Relaxed structures from a DFT study of Cr at the Σ11 (113)[1-10] symmetric tilt grain boundary in bcc Mo

They can include metastable forms and reference structures, such as a clean host or a free molecule. Learned potentials proposed many of the starting structures, and made any amorphous part.

A periodic cell (CrMo167), relaxed in r2SCAN with the first 24 atoms held:
168
Lattice="6.6838 7.3892 0 -6.6838 7.3892 0 0 0 27.1508" pbc="T T T"
Mo -1.114 4.393 0.204
Mo 3.342 4.393 0.204
Mo -5.57 7.175 0.159
Mo -1.114 7.175 0.159
Mo 3.342 7.175 0.159
Mo 1.114 11.782 0.204
Mo -1.114 1.754 0.411
Mo -3.342 9.143 0.411
Mo 1.114 9.143 0.411
Mo -3.342 6.43 1.465
Mo 1.114 6.43 1.465
Mo 5.57 6.43 1.465
Mo -3.342 3.718 1.669
Mo 1.114 3.717 1.669
Mo -1.114 11.107 1.669
Mo -5.57 8.432 25.178
Mo -1.114 8.432 25.178
Mo 3.342 8.432 25.178
Mo 1.114 3.627 25.896
Mo -1.114 11.016 25.896
Mo 3.342 11.016 25.896
Mo -3.342 6.364 26.037
Mo 1.114 6.364 26.037
Mo 5.57 6.364 26.037
Mo -5.57 8.523 2.289
Mo -1.114 8.523 2.289
Mo 3.342 8.523 2.288
Mo -1.115 5.726 2.756
Mo 3.341 5.725 2.756
Mo 1.113 13.115 2.756
Mo -1.115 3.085 3.093
Mo -3.343 10.473 3.093
Mo 1.113 10.473 3.093
Mo -3.342 7.804 3.662
Mo 1.114 7.804 3.662
Mo 5.57 7.804 3.662
Mo -3.342 5.06 4.153
Mo 1.113 5.06 4.153
Mo -1.115 12.449 4.154
Mo 1.115 2.422 4.579
Mo -1.113 9.81 4.581
Mo 3.343 9.811 4.579
Mo -5.569 7.106 5.082
Mo -1.114 7.106 5.083
Mo 3.342 7.106 5.082
Mo -1.114 4.424 5.558
Mo 3.342 4.423 5.557
Mo 1.115 11.812 5.558
Mo -1.113 1.756 6.005
Mo -3.342 9.145 6.007
Mo 1.115 9.145 6.007
Mo -3.337 6.453 6.493
Mo 1.113 6.453 6.493
Mo 5.572 6.451 6.492
Mo -3.339 3.761 6.977
Mo 1.113 3.761 6.976
Mo -1.113 11.148 6.979
Mo -5.569 8.467 7.454
Mo -1.112 8.462 7.467
Mo 3.344 8.467 7.454
Mo 3.342 5.767 7.942
Mo 1.117 13.156 7.942
Mo -1.113 5.78 7.958
Mo -1.111 3.106 8.398
Mo -3.341 10.491 8.398
Mo 1.119 10.491 8.399
Mo -3.32 7.809 8.861
Mo 1.095 7.809 8.861
Mo 5.572 7.813 8.856
Mo -3.324 5.108 9.361
Mo 1.1 5.108 9.361
Mo -1.112 12.482 9.365
Mo 1.113 2.475 9.812
Mo -1.111 9.839 9.81
Mo 3.348 9.864 9.812
Cr -1.111 7.113 10.232
Mo -5.564 7.1 10.256
Mo 3.341 7.101 10.256
Mo 3.34 4.434 10.896
Mo -1.111 4.477 10.892
Mo 1.123 11.823 10.896
Mo -1.111 1.795 11.191
Mo -3.333 9.168 11.181
Mo 1.111 9.168 11.181
Mo -3.303 6.378 11.572
Mo 1.08 6.378 11.572
Mo 5.573 6.358 11.606
Mo -3.337 3.796 12.319
Mo 1.115 3.797 12.319
Mo -1.111 11.152 12.317
Mo -1.111 8.369 12.398
Mo -5.565 8.435 12.455
Mo 3.343 8.435 12.455
Mo -3.334 7.611 13.715
Mo 1.115 7.611 13.714
Mo 5.575 7.631 13.728
Mo -1.112 3.02 13.774
Mo -3.334 10.395 13.766
Mo 1.11 10.395 13.765
Mo 3.352 5.648 13.987
Mo -1.112 5.656 14.046
Mo 1.108 13.037 13.984
Mo -5.563 8.362 15.033
Mo -1.109 8.365 15.012
Mo 3.344 8.362 15.033
Mo 1.123 3.681 15.236
Mo -1.111 11.074 15.236
Mo 3.339 11.07 15.236
Mo -3.342 6.27 15.851
Mo 1.119 6.27 15.851
Mo 5.573 6.27 15.85
Mo -1.111 1.681 16.323
Mo -3.335 9.065 16.317
Mo 1.114 9.064 16.317
Mo -1.111 4.32 16.661
Mo 3.347 4.318 16.658
Mo 1.116 11.708 16.658
Mo -5.568 6.992 17.227
Mo -1.111 6.994 17.222
Mo 3.345 6.992 17.227
Mo 1.119 2.345 17.719
Mo -1.11 9.732 17.714
Mo 3.344 9.734 17.719
Mo -3.34 4.985 18.143
Mo 1.115 4.985 18.143
Mo -1.113 12.374 18.143
Mo -3.339 7.689 18.645
Mo 1.115 7.689 18.645
Mo 5.572 7.69 18.646
Mo -1.112 2.986 19.124
Mo -3.339 10.374 19.121
Mo 1.116 10.374 19.121
Mo -1.112 5.652 19.57
Mo 3.344 5.652 19.57
Mo 1.115 13.041 19.57
Mo -5.568 8.347 20.058
Mo -1.113 8.347 20.057
Mo 3.343 8.347 20.058
Mo 1.116 3.65 20.544
Mo -1.112 11.038 20.543
Mo 3.343 11.039 20.544
Mo -3.341 6.333 21.02
Mo 1.115 6.333 21.02
Mo 5.571 6.333 21.02
Mo -1.112 1.645 21.509
Mo -3.34 9.034 21.508
Mo 1.116 9.034 21.508
Mo -1.113 4.312 21.965
Mo 3.342 4.311 21.965
Mo 1.114 11.7 21.965
Mo -5.569 6.986 22.423
Mo -1.113 6.986 22.422
Mo 3.343 6.986 22.423
Mo 1.115 2.316 22.936
Mo -1.113 9.705 22.936
Mo 3.343 9.705 22.936
Mo -3.343 4.942 23.382
Mo 1.113 4.942 23.382
Mo -1.114 12.331 23.381
Mo -3.342 7.697 23.828
Mo 1.114 7.697 23.828
Mo 5.57 7.697 23.828
Mo -1.114 2.977 24.468
Mo -3.342 10.366 24.468
Mo 1.114 10.366 24.469
Mo -1.113 5.624 24.765
Mo 3.343 5.623 24.764
Mo 1.115 13.013 24.764

A periodic cell (CrMo167, net moment 3 μB), relaxed in r2SCAN with the first 24 atoms held:
168
Lattice="6.6838 7.3892 0 -6.6838 7.3892 0 0 0 27.1508" pbc="T T T"
Mo -1.114 4.393 0.204
Mo 3.342 4.393 0.204
Mo -5.57 7.175 0.159
Mo -1.114 7.175 0.159
Mo 3.342 7.175 0.159
Mo 1.114 11.782 0.204
Mo -1.114 1.754 0.411
Mo -3.342 9.143 0.411
Mo 1.114 9.143 0.411
Mo -3.342 6.43 1.465
Mo 1.114 6.43 1.465
Mo 5.57 6.43 1.465
Mo -3.342 3.718 1.669
Mo 1.114 3.717 1.669
Mo -1.114 11.107 1.669
Mo -5.57 8.432 25.178
Mo -1.114 8.432 25.178
Mo 3.342 8.432 25.178
Mo 1.114 3.627 25.896
Mo -1.114 11.016 25.896
Mo 3.342 11.016 25.896
Mo -3.342 6.364 26.037
Mo 1.114 6.364 26.037
Mo 5.57 6.364 26.037
Mo -5.57 8.52 2.286
Mo -1.114 8.52 2.286
Mo 3.342 8.52 2.286
Mo -1.115 5.721 2.753
Mo 3.341 5.721 2.752
Mo 1.113 13.11 2.753
Mo -1.115 3.079 3.088
Mo -3.343 10.468 3.088
Mo 1.113 10.468 3.088
Mo -3.341 7.797 3.658
Mo 1.114 7.797 3.659
Mo 5.57 7.797 3.659
Mo -3.343 5.052 4.148
Mo 1.114 5.052 4.148
Mo -1.114 12.441 4.148
Mo 1.115 2.412 4.574
Mo -1.113 9.802 4.574
Mo 3.343 9.802 4.574
Mo -5.57 7.096 5.075
Mo -1.113 7.096 5.074
Mo 3.343 7.097 5.075
Mo -1.113 4.411 5.551
Mo 3.342 4.411 5.55
Mo 1.114 11.8 5.551
Mo -1.113 1.745 5.997
Mo -3.341 9.134 5.998
Mo 1.115 9.134 5.998
Mo -3.341 6.438 6.486
Mo 1.117 6.438 6.486
Mo 5.572 6.437 6.485
Mo -3.341 3.746 6.971
Mo 1.116 3.746 6.971
Mo -1.113 11.135 6.971
Mo -5.569 8.452 7.447
Mo -1.112 8.451 7.45
Mo 3.345 8.453 7.447
Mo 3.344 5.75 7.933
Mo -1.112 5.752 7.932
Mo 1.115 13.139 7.933
Mo -1.111 3.086 8.391
Mo -3.338 10.473 8.39
Mo 1.116 10.473 8.391
Mo -3.339 7.797 8.847
Mo 1.115 7.797 8.847
Mo 5.572 7.798 8.846
Mo -3.342 5.078 9.359
Mo 1.118 5.078 9.359
Mo -1.112 12.468 9.36
Mo 1.12 2.452 9.807
Mo -1.111 9.838 9.805
Mo 3.341 9.841 9.806
Mo -5.564 7.086 10.252
Mo -1.112 7.077 10.258
Mo 3.341 7.086 10.252
Mo -1.111 4.411 10.879
Mo 3.35 4.416 10.892
Mo 1.112 11.805 10.891
Mo -1.111 1.763 11.184
Mo -3.336 9.161 11.186
Mo 1.115 9.16 11.187
Mo -3.357 6.358 11.596
Mo 1.134 6.358 11.597
Mo 5.573 6.353 11.597
Mo -3.335 3.764 12.315
Mo 1.113 3.764 12.315
Mo -1.112 11.156 12.321
Mo -5.564 8.414 12.459
Mo -1.111 8.42 12.464
Mo 3.342 8.414 12.459
Mo -3.348 7.625 13.747
Mo 1.127 7.626 13.747
Mo 5.574 7.604 13.736
Mo -1.112 2.919 13.765
Cr -1.111 5.65 13.763
Mo -3.332 10.391 13.77
Mo 1.109 10.391 13.77
Mo 3.334 5.625 13.939
Mo 1.125 13.014 13.936
Mo -5.564 8.375 15.042
Mo 3.345 8.375 15.042
Mo -1.109 8.365 15.052
Mo -3.323 3.702 15.224
Mo 1.101 3.703 15.225
Mo -1.111 11.08 15.233
Mo -3.348 6.296 15.895
Mo 1.125 6.296 15.894
Mo 5.573 6.288 15.874
Mo -1.11 1.686 16.335
Mo -3.34 9.091 16.331
Mo 1.118 9.09 16.331
Mo -1.111 4.343 16.652
Mo 3.348 4.336 16.651
Mo 1.115 11.726 16.651
Mo -5.561 7.005 17.236
Mo 3.339 7.005 17.236
Mo -1.111 7.004 17.251
Mo 1.117 2.367 17.718
Mo -1.11 9.752 17.725
Mo 3.346 9.756 17.718
Mo -1.112 12.391 18.149
Mo -3.342 4.999 18.155
Mo 1.118 4.999 18.155
Mo -3.342 7.711 18.663
Mo 1.119 7.711 18.664
Mo 5.572 7.708 18.659
Mo -1.111 3.002 19.129
Mo -3.339 10.39 19.13
Mo 1.116 10.39 19.13
Mo -1.112 5.666 19.582
Mo 3.345 5.663 19.576
Mo 1.115 13.053 19.576
Mo -5.571 8.36 20.061
Mo -1.112 8.361 20.065
Mo 3.346 8.361 20.061
Mo 1.116 3.66 20.549
Mo -1.112 11.05 20.548
Mo 3.344 11.05 20.549
Mo -3.342 6.344 21.028
Mo 1.117 6.344 21.028
Mo 5.571 6.343 21.027
Mo -1.112 1.657 21.517
Mo -3.34 9.046 21.517
Mo 1.117 9.046 21.517
Mo -1.113 4.319 21.968
Mo 3.342 4.32 21.969
Mo 1.115 11.709 21.969
Mo -5.569 6.994 22.426
Mo -1.113 6.994 22.429
Mo 3.343 6.995 22.426
Mo 1.115 2.322 22.937
Mo -1.113 9.713 22.939
Mo 3.344 9.711 22.937
Mo -3.343 4.947 23.385
Mo 1.115 4.947 23.385
Mo -1.115 12.337 23.384
Mo -3.342 7.703 23.833
Mo 1.114 7.704 23.833
Mo 5.57 7.704 23.833
Mo -1.114 2.982 24.473
Mo -3.342 10.371 24.472
Mo 1.114 10.371 24.473
Mo -1.113 5.626 24.766
Mo 3.343 5.626 24.767
Mo 1.115 13.016 24.767

A slab (CrMo167, net moment 3.1 μB), relaxed in r2SCAN with the first 24 atoms held:
168
Lattice="6.6838 7.3892 0 -6.6838 7.3892 0 0 0 38.97" pbc="T T F"
Mo -5.569 8.437 18.043
Mo -1.113 8.437 18.043
Mo 3.343 8.437 18.043
Mo 1.115 3.625 18.766
Mo -1.113 11.015 18.766
Mo 3.343 11.015 18.766
Mo -3.341 6.361 18.899
Mo 1.115 6.361 18.899
Mo 5.571 6.361 18.899
Mo -1.113 4.411 20.211
Mo 3.343 4.411 20.211
Mo -5.569 7.198 20.186
Mo -1.113 7.197 20.186
Mo 3.343 7.198 20.186
Mo 1.115 11.8 20.211
Mo -1.113 1.77 20.384
Mo -3.341 9.159 20.384
Mo 1.115 9.159 20.384
Mo -3.341 6.44 21.475
Mo 1.115 6.44 21.475
Mo 5.571 6.44 21.475
Mo -3.341 3.725 21.682
Mo 1.115 3.724 21.682
Mo -1.113 11.114 21.682
Cr -3.342 7.643 6.391
Mo 1.117 7.741 6.508
Mo 5.565 7.739 6.508
Mo -1.122 2.911 6.937
Mo 1.119 10.299 6.936
Mo -3.344 10.382 6.948
Mo -1.159 5.642 7.372
Mo 3.342 5.585 7.361
Mo 1.16 13.029 7.373
Mo -5.623 8.328 7.722
Mo -1.063 8.328 7.721
Mo 3.342 8.338 7.702
Mo 1.114 3.635 8.165
Mo -1.112 11.024 8.164
Mo 3.343 10.992 8.165
Mo 1.117 6.344 8.603
Mo 5.567 6.343 8.602
Mo -3.341 6.311 8.657
Mo -3.341 9.059 9.094
Mo -1.108 1.686 9.158
Mo 1.112 9.075 9.158
Mo -1.1 4.364 9.608
Mo 3.343 4.37 9.619
Mo 1.103 11.754 9.607
Mo -5.569 7.044 10.102
Mo -1.111 7.044 10.102
Mo 3.343 7.041 10.101
Mo 1.122 2.324 10.552
Mo -1.12 9.713 10.552
Mo 3.343 9.715 10.56
Mo -3.341 5.001 11.024
Mo 1.116 5.001 11.037
Mo -1.114 12.389 11.037
Mo -3.342 7.687 11.512
Mo 1.109 7.681 11.515
Mo 5.576 7.681 11.515
Mo -1.116 2.985 12.003
Mo -3.341 10.368 11.993
Mo 1.119 10.374 12.003
Mo -1.117 5.666 12.463
Mo 3.343 5.667 12.467
Mo 1.118 13.055 12.463
Mo -5.571 8.361 12.944
Mo -1.111 8.361 12.944
Mo 3.343 8.356 12.945
Mo 1.115 3.652 13.4
Mo -1.114 11.041 13.4
Mo 3.343 11.039 13.413
Mo -3.341 6.339 13.875
Mo 1.115 6.343 13.881
Mo 5.571 6.343 13.882
Mo -1.112 1.65 14.37
Mo -3.34 9.04 14.366
Mo 1.113 9.039 14.37
Mo -1.112 4.32 14.839
Mo 3.343 4.32 14.837
Mo 1.114 11.71 14.839
Mo -5.568 6.998 15.294
Mo -1.113 6.998 15.294
Mo 3.343 7 15.295
Mo 1.117 2.324 15.81
Mo -1.114 9.713 15.81
Mo 3.343 9.713 15.808
Mo -3.341 4.944 16.249
Mo 1.115 4.942 16.244
Mo -1.114 12.332 16.244
Mo -3.341 7.696 16.692
Mo 1.114 7.698 16.694
Mo 5.571 7.698 16.694
Mo -1.114 2.979 17.334
Mo -3.342 10.367 17.334
Mo 1.114 10.368 17.333
Mo -1.112 5.626 17.64
Mo 3.343 5.627 17.64
Mo 1.115 13.016 17.641
Mo -5.568 8.527 22.313
Mo -1.112 8.527 22.312
Mo 3.344 8.527 22.312
Mo -1.113 5.727 22.774
Mo 3.342 5.727 22.774
Mo 1.114 13.116 22.773
Mo -1.113 3.087 23.093
Mo -3.341 10.477 23.093
Mo 1.115 10.477 23.093
Mo -3.341 7.812 23.676
Mo 1.115 7.812 23.676
Mo 5.571 7.812 23.676
Mo -3.341 5.069 24.159
Mo 1.115 5.069 24.159
Mo -1.113 12.458 24.159
Mo 1.116 2.427 24.593
Mo -1.112 9.816 24.593
Mo 3.344 9.816 24.593
Mo -5.568 7.113 25.1
Mo -1.112 7.113 25.1
Mo 3.344 7.113 25.1
Mo -1.113 4.42 25.574
Mo 3.342 4.42 25.574
Mo 1.114 11.809 25.574
Mo -1.112 1.758 26.015
Mo -3.34 9.147 26.015
Mo 1.116 9.147 26.015
Mo -3.34 6.449 26.493
Mo 1.116 6.45 26.493
Mo 5.571 6.449 26.493
Mo -3.34 3.765 26.972
Mo 1.116 3.765 26.972
Mo -1.112 11.155 26.972
Mo -5.568 8.459 27.46
Mo -1.112 8.459 27.459
Mo 3.344 8.459 27.46
Mo -1.112 5.78 27.945
Mo 3.344 5.779 27.945
Mo 1.116 13.169 27.945
Mo -1.112 3.105 28.415
Mo -3.34 10.494 28.415
Mo 1.116 10.494 28.415
Mo -3.339 7.828 28.869
Mo 1.116 7.828 28.868
Mo 5.572 7.828 28.868
Mo -3.34 5.155 29.365
Mo 1.116 5.155 29.365
Mo -1.112 12.544 29.365
Mo 1.116 2.473 29.816
Mo -1.112 9.862 29.816
Mo 3.344 9.862 29.816
Mo -5.569 7.131 30.364
Mo -1.113 7.131 30.364
Mo 3.343 7.131 30.364
Mo -1.113 4.404 30.817
Mo 3.343 4.404 30.817
Mo 1.115 11.793 30.817
Mo -1.113 1.719 31.27
Mo -3.341 9.108 31.27
Mo 1.115 9.108 31.27
Mo -3.341 6.388 31.605
Mo 1.115 6.388 31.605
Mo 5.571 6.388 31.605
Mo 1.114 3.686 32.036
Mo -1.114 11.075 32.036
Mo 3.342 11.075 32.036
Mo -5.57 8.512 32.46
Mo -1.114 8.512 32.46
Mo 3.342 8.512 32.46

A slab (CrMo167, net moment 2.5 μB), relaxed in r2SCAN with the first 24 atoms held:
168
Lattice="6.6838 7.3892 0 -6.6838 7.3892 0 0 0 38.97" pbc="T T F"
Mo -5.569 8.437 18.043
Mo -1.113 8.437 18.043
Mo 3.343 8.437 18.043
Mo 1.115 3.625 18.766
Mo -1.113 11.015 18.766
Mo 3.343 11.015 18.766
Mo -3.341 6.361 18.899
Mo 1.115 6.361 18.899
Mo 5.571 6.361 18.899
Mo -1.113 4.411 20.211
Mo 3.343 4.411 20.211
Mo -5.569 7.198 20.186
Mo -1.113 7.197 20.186
Mo 3.343 7.198 20.186
Mo 1.115 11.8 20.211
Mo -1.113 1.77 20.384
Mo -3.341 9.159 20.384
Mo 1.115 9.159 20.384
Mo -3.341 6.44 21.475
Mo 1.115 6.44 21.475
Mo 5.571 6.44 21.475
Mo -3.341 3.725 21.682
Mo 1.115 3.724 21.682
Mo -1.113 11.114 21.682
Mo -3.342 7.54 6.542
Mo 1.089 7.72 6.516
Mo 5.595 7.72 6.516
Mo -1.106 2.921 6.937
Cr -3.343 10.306 6.907
Mo 1.104 10.308 6.937
Mo -1.106 5.63 7.353
Mo 3.341 5.67 7.359
Mo 1.104 13.019 7.353
Mo -5.531 8.326 7.716
Mo -1.152 8.326 7.715
Mo 3.343 8.326 7.689
Mo 1.076 3.645 8.174
Mo -1.076 11.033 8.175
Mo 3.343 11.011 8.156
Mo -3.341 6.322 8.638
Mo 1.123 6.361 8.606
Mo 5.561 6.36 8.606
Mo -1.112 1.691 9.149
Mo 1.115 9.08 9.148
Mo -3.34 9.049 9.182
Mo -1.099 4.366 9.61
Mo 3.343 4.354 9.575
Mo 1.103 11.756 9.608
Mo -5.58 7.037 10.104
Mo -1.102 7.036 10.104
Mo 3.343 7.048 10.102
Mo 1.121 2.325 10.548
Mo -1.118 9.714 10.548
Mo 3.343 9.716 10.549
Mo 1.121 4.999 11.037
Mo -1.119 12.389 11.037
Mo -3.341 4.995 11.051
Mo -3.341 7.686 11.507
Mo 1.115 7.683 11.515
Mo 5.57 7.683 11.515
Mo -1.106 2.982 12.005
Mo -3.341 10.382 12.007
Mo 1.109 10.371 12.005
Mo -1.117 5.665 12.463
Mo 3.343 5.663 12.456
Mo 1.119 13.054 12.463
Mo -5.565 8.36 12.942
Mo -1.116 8.36 12.942
Mo 3.344 8.363 12.946
Mo 1.115 3.652 13.399
Mo -1.113 11.042 13.399
Mo 3.343 11.038 13.399
Mo -3.34 6.342 13.894
Mo 1.116 6.345 13.881
Mo 5.57 6.344 13.881
Mo -1.113 1.652 14.369
Mo -3.341 9.04 14.363
Mo 1.115 9.042 14.369
Mo -1.111 4.32 14.841
Mo 3.342 4.323 14.842
Mo 1.113 11.709 14.841
Mo -5.57 6.999 15.294
Mo -1.113 6.999 15.294
Mo 3.343 6.998 15.291
Mo 1.116 2.323 15.811
Mo -1.113 9.712 15.811
Mo 3.343 9.713 15.813
Mo -3.341 4.944 16.24
Mo 1.115 4.944 16.243
Mo -1.114 12.333 16.243
Mo -3.341 7.7 16.701
Mo 1.115 7.698 16.695
Mo 5.57 7.697 16.695
Mo -1.113 2.98 17.333
Mo -3.342 10.368 17.332
Mo 1.113 10.369 17.333
Mo -1.113 5.627 17.642
Mo 3.343 5.627 17.643
Mo 1.115 13.016 17.642
Mo -5.568 8.527 22.312
Mo -1.112 8.527 22.312
Mo 3.344 8.527 22.312
Mo -1.113 5.727 22.774
Mo 3.342 5.727 22.774
Mo 1.114 13.116 22.774
Mo -1.113 3.087 23.093
Mo -3.341 10.477 23.093
Mo 1.115 10.477 23.093
Mo -3.341 7.812 23.675
Mo 1.115 7.812 23.676
Mo 5.571 7.811 23.676
Mo -3.341 5.069 24.159
Mo 1.115 5.069 24.159
Mo -1.113 12.458 24.159
Mo 1.116 2.426 24.593
Mo -1.112 9.816 24.593
Mo 3.344 9.816 24.593
Mo -5.568 7.112 25.101
Mo -1.112 7.113 25.1
Mo 3.344 7.112 25.101
Mo -1.113 4.42 25.574
Mo 3.342 4.42 25.574
Mo 1.114 11.809 25.574
Mo -1.112 1.757 26.015
Mo -3.34 9.147 26.015
Mo 1.116 9.147 26.015
Mo -3.34 6.449 26.492
Mo 1.116 6.449 26.493
Mo 5.571 6.449 26.493
Mo -3.34 3.765 26.973
Mo 1.116 3.765 26.973
Mo -1.112 11.155 26.973
Mo -5.568 8.458 27.46
Mo -1.112 8.458 27.46
Mo 3.344 8.458 27.46
Mo -1.112 5.779 27.945
Mo 3.344 5.779 27.945
Mo 1.116 13.168 27.945
Mo -1.112 3.104 28.415
Mo -3.34 10.494 28.414
Mo 1.116 10.494 28.415
Mo -3.339 7.828 28.869
Mo 1.117 7.828 28.869
Mo 5.572 7.828 28.869
Mo -3.34 5.155 29.365
Mo 1.116 5.155 29.365
Mo -1.112 12.544 29.365
Mo 1.116 2.473 29.816
Mo -1.112 9.862 29.816
Mo 3.344 9.862 29.816
Mo -5.569 7.131 30.364
Mo -1.113 7.131 30.364
Mo 3.343 7.131 30.364
Mo -1.113 4.403 30.817
Mo 3.343 4.403 30.817
Mo 1.115 11.792 30.817
Mo -1.113 1.718 31.27
Mo -3.341 9.107 31.27
Mo 1.115 9.107 31.27
Mo -3.341 6.387 31.606
Mo 1.115 6.388 31.605
Mo 5.571 6.387 31.605
Mo 1.114 3.685 32.036
Mo -1.114 11.075 32.036
Mo 3.342 11.075 32.036
Mo -5.57 8.511 32.46
Mo -1.114 8.511 32.46
Mo 3.342 8.511 32.46

A slab (CrMo167, net moment 3.5 μB), relaxed in r2SCAN with the first 24 atoms held:
168
Lattice="6.6838 7.3892 0 -6.6838 7.3892 0 0 0 38.97" pbc="T T F"
Mo -5.569 8.437 18.043
Mo -1.113 8.437 18.043
Mo 3.343 8.437 18.043
Mo 1.115 3.625 18.766
Mo -1.113 11.015 18.766
Mo 3.343 11.015 18.766
Mo -3.341 6.361 18.899
Mo 1.115 6.361 18.899
Mo 5.571 6.361 18.899
Mo -1.113 4.411 20.211
Mo 3.343 4.411 20.211
Mo -5.569 7.198 20.186
Mo -1.113 7.197 20.186
Mo 3.343 7.198 20.186
Mo 1.115 11.8 20.211
Mo -1.113 1.77 20.384
Mo -3.341 9.159 20.384
Mo 1.115 9.159 20.384
Mo -3.341 6.44 21.475
Mo 1.115 6.44 21.475
Mo 5.571 6.44 21.475
Mo -3.341 3.725 21.682
Mo 1.115 3.724 21.682
Mo -1.113 11.114 21.682
Mo -3.306 7.705 6.533
Mo 1.076 7.705 6.533
Mo 5.569 7.73 6.505
Mo -1.115 2.799 6.907
Mo -3.35 10.313 6.943
Mo 1.119 10.315 6.945
Cr -1.114 5.604 7.205
Mo 3.342 5.594 7.376
Mo 1.114 12.984 7.376
Mo -5.551 8.322 7.695
Mo 3.322 8.322 7.695
Mo -1.115 8.365 7.719
Mo 1.085 3.621 8.166
Mo -1.114 11.022 8.158
Mo 3.371 11.011 8.165
Mo -3.353 6.363 8.621
Mo 1.125 6.363 8.619
Mo 5.57 6.359 8.625
Mo -1.113 1.664 9.159
Mo -3.342 9.087 9.156
Mo 1.117 9.087 9.156
Mo -1.113 4.359 9.624
Mo 3.342 4.368 9.609
Mo 1.116 11.758 9.61
Mo -5.56 7.041 10.102
Mo -1.114 7.019 10.072
Mo 3.333 7.042 10.101
Mo 1.12 2.323 10.547
Mo 3.338 9.712 10.546
Mo -1.113 9.716 10.559
Mo -3.336 4.998 11.036
Mo 1.109 4.999 11.037
Mo -1.114 12.389 11.033
Mo -3.339 7.68 11.518
Mo 1.111 7.68 11.518
Mo 5.57 7.687 11.524
Mo -1.113 2.985 11.993
Mo -3.342 10.374 12.011
Mo 1.115 10.374 12.011
Mo -1.113 5.67 12.471
Mo 3.337 5.663 12.463
Mo 1.119 13.052 12.463
Mo -5.573 8.36 12.942
Mo -1.113 8.352 12.934
Mo 3.347 8.36 12.942
Mo 1.112 3.651 13.396
Mo -1.113 11.043 13.405
Mo 3.345 11.04 13.396
Mo -3.341 6.344 13.882
Mo 1.115 6.344 13.882
Mo 5.571 6.339 13.879
Mo -1.113 1.654 14.38
Mo -3.341 9.043 14.37
Mo 1.115 9.043 14.37
Mo -1.114 4.318 14.834
Mo 3.342 4.322 14.843
Mo 1.115 11.711 14.843
Mo -5.569 6.998 15.293
Mo -1.113 7.002 15.296
Mo 3.342 6.998 15.293
Mo 1.115 2.323 15.809
Mo -1.113 9.711 15.807
Mo 3.343 9.712 15.81
Mo -3.341 4.942 16.243
Mo 1.114 4.942 16.243
Mo -1.114 12.333 16.245
Mo -3.341 7.699 16.695
Mo 1.114 7.699 16.695
Mo 5.571 7.696 16.691
Mo -1.114 2.98 17.341
Mo -3.341 10.369 17.334
Mo 1.113 10.369 17.334
Mo -1.113 5.626 17.639
Mo 3.342 5.627 17.643
Mo 1.116 13.017 17.643
Mo -5.568 8.526 22.313
Mo -1.112 8.527 22.312
Mo 3.344 8.527 22.312
Mo -1.113 5.727 22.774
Mo 3.342 5.726 22.773
Mo 1.114 13.116 22.773
Mo -1.113 3.087 23.093
Mo -3.341 10.477 23.093
Mo 1.115 10.476 23.093
Mo -3.341 7.811 23.676
Mo 1.115 7.812 23.676
Mo 5.571 7.811 23.677
Mo -3.341 5.069 24.159
Mo 1.115 5.069 24.159
Mo -1.113 12.458 24.159
Mo 1.116 2.426 24.593
Mo -1.112 9.816 24.593
Mo 3.344 9.816 24.593
Mo -5.568 7.112 25.101
Mo -1.112 7.112 25.1
Mo 3.344 7.112 25.101
Mo -1.113 4.419 25.574
Mo 3.342 4.419 25.574
Mo 1.114 11.809 25.574
Mo -1.112 1.757 26.015
Mo -3.34 9.146 26.015
Mo 1.116 9.146 26.015
Mo -3.34 6.449 26.493
Mo 1.115 6.449 26.493
Mo 5.571 6.449 26.493
Mo -3.34 3.765 26.973
Mo 1.115 3.765 26.973
Mo -1.112 11.154 26.973
Mo -5.568 8.458 27.46
Mo -1.112 8.458 27.46
Mo 3.343 8.458 27.46
Mo -1.112 5.779 27.945
Mo 3.344 5.779 27.945
Mo 1.116 13.168 27.945
Mo -1.112 3.104 28.415
Mo -3.34 10.494 28.415
Mo 1.116 10.494 28.415
Mo -3.34 7.827 28.869
Mo 1.116 7.827 28.869
Mo 5.572 7.827 28.869
Mo -3.34 5.155 29.365
Mo 1.116 5.155 29.365
Mo -1.112 12.544 29.365
Mo 1.116 2.473 29.816
Mo -1.112 9.862 29.816
Mo 3.344 9.862 29.816
Mo -5.569 7.131 30.364
Mo -1.113 7.131 30.364
Mo 3.343 7.131 30.364
Mo -1.113 4.403 30.817
Mo 3.342 4.403 30.817
Mo 1.114 11.792 30.817
Mo -1.113 1.718 31.27
Mo -3.341 9.107 31.27
Mo 1.115 9.107 31.27
Mo -3.341 6.387 31.606
Mo 1.115 6.387 31.606
Mo 5.571 6.387 31.606
Mo 1.114 3.686 32.037
Mo -1.114 11.075 32.037
Mo 3.342 11.075 32.037
Mo -5.57 8.512 32.46
Mo -1.114 8.512 32.46
Mo 3.342 8.512 32.46
